Calculated properties

crystal; space group; functional; hole effective mass (harmonic mean over directions) [m₀]
AlInSe₂; I4̄2d; r²SCAN; 0.487